Computed values

Compound; Space group; Case; Functional; Result
In₂NP; P3m1, No. 156; (11-20) surface, t_film = 7.6 Å; PBE+D3(BJ); ionisation energy 5.2 eV
WTaTe₄; P-6m2, No. 187; neutral Te vacancy (next to 3 W), 24-atom supercell, referenced to the pure elements; rev-vdW-DF2; formation energy 3.1 eV
ordered In₀.₅Ga₀.₅Se; P6₃mc, No. 186; sheet, 3L; PBE+D3(BJ); cleaving energy 0.3 J m⁻²
AgZn₇; P-6m2, No. 187; -; PET-OMAD-S (machine-learned potential); heat of formation 0.0 eV per atom